crystal, symmetry, case, functional, result
PbCaF4, No. 123, -, DFT-PBEsol, "minimum optical phonon frequency ω_min at the Γ point (imaginary modes negative) 100.5 cm^-1; ε∞ (isotropic average) 2.894; average lattice thermal conductivity at room temperature 2.186 W/m·K; κL (⊥ c, 300 K) 2.373 W/m·K; lattice thermal conductivity in the c direction at room temperature 1.812 W/m·K; isotropic average of the lattice thermal conductivity tensor at room temperature in the absence of isotopic disorder 2.187 W/m·K"
PNO2Br6, No. 12, -, optB88-vdW, minimum optical phonon frequency ω_min at the Γ point (imaginary modes negative) -625.6 cm^-1
InB4P3As2, No. 160, pressure: 6 GPa, DFT-r2SCAN, minimum optical phonon frequency ω_min at the Γ point (imaginary modes negative) 24.63 cm^-1
Ga6N2P3As, No. 156, +1% (0001) biaxial strain, MACE-MPA-0 (machine-learned potential), minimum optical phonon frequency ω_min at the Γ point (imaginary modes negative) 40.73 cm^-1
LaCuS2, No. 156, [0001]–[1-100] shear strain: +1.5%, MACE-MPA-0 (machine-learned potential), minimum optical phonon frequency ω_min at the Γ point (imaginary modes negative) 54.52 cm^-1
NbVAu2, No. 123, -1.5% (110) biaxial strain, PET-OMat-S (machine-learned potential), minimum optical phonon frequency ω_min at the Γ point (imaginary modes negative) 73.58 cm^-1
TaPd2, No. 71, +3.6% (001) biaxial strain, DFT-HSE06, minimum optical phonon frequency ω_min at the Γ point (imaginary modes negative) 103.4 cm^-1
ilmenite-type CoTiO3, -, -, DFT-r2SCAN, minimum optical phonon frequency ω_min at the Γ point (imaginary modes negative) 167.8 cm^-1
InSnSb, No. 216, constrained to the AgSnSb lattice, PET-OMat-S (machine-learned potential), minimum optical phonon frequency ω_min at the Γ point (imaginary modes negative) 116.2 cm^-1
rutile-type ZrO2, No. 136, -, DFT-r2SCAN, minimum optical phonon frequency ω_min at the Γ point (imaginary modes negative) 118.7 cm^-1
Ba2Ta2O7, Imma, on the lattice of Ba2Bi2O7, DFT-PBEsol, minimum optical phonon frequency ω_min at the Γ point (imaginary modes negative) -227.2 cm^-1
Sn2BiSbSe5, Cm, -, DFT-r2SCAN, minimum optical phonon frequency ω_min at the Γ point (imaginary modes negative) -39.57 cm^-1
MgTiF6, No. 225, -, r2SCAN+D3(BJ), minimum optical phonon frequency ω_min at the Γ point (imaginary modes negative) -43.30 cm^-1; ε∞ (isotropic average) 2.141; mean long-wavelength refractive index 1.463; double refraction (ne − no) 0.000
BGaAl3As5, No. 44, -, SevenNet-0 (machine-learned potential), minimum optical phonon frequency ω_min at the Γ point (imaginary modes negative) 62.75 cm^-1
quaternary Heusler VFeCoSi, -, -, MACE-MPA-0 (machine-learned potential), minimum optical phonon frequency ω_min at the Γ point (imaginary modes negative) 200.1 cm^-1
ordered Ge0.5Si0.5C, No. 187, pressure: 1.5 GPa, r2SCAN+D3(BJ), "minimum optical phonon frequency ω_min at the Γ point (imaginary modes negative) 43.25 cm^-1; average lattice thermal conductivity at room temperature 59.85 W/m·K; κL (⊥ c, 300 K) 87.57 W/m·K; lattice thermal conductivity in the c direction at room temperature 4.413 W/m·K; isotropic average of the lattice thermal conductivity tensor at room temperature in the absence of isotopic disorder 63.20 W/m·K"